| Compound | Space group | System | Functional | Result |
|---|---|---|---|---|
| hexagonal hafnium boride HfB2 | P6/mmm | Sn diffusion via vacancies, Hf-site substitutional–vacancy pair, vacancy also on the Hf site | r²SCAN | QTAIM charge of Sn in the ground-state configuration 1.16 e; m_Sn, lowest-energy state 0 μ_B; ΔV_rel (ground state) -0.1 Å3; minimum Sn-B distance in the ground state 2.41 Å; minimum Sn-Hf distance in the ground state 2.97 Å |
| hexagonal molybdenum phosphide MoP | P-6m2 | Sn hopping between interstitial positions | r²SCAN | Bader charge on Sn at the saddle point 0.26 e; magnetic moment of Sn at the transition state 0 μ_B; V_rel (saddle point) 28.3 Å3; shortest Sn–P separation in the transition-state geometry 2.30 Å; shortest Sn–Mo separation in the transition-state geometry 2.56 Å |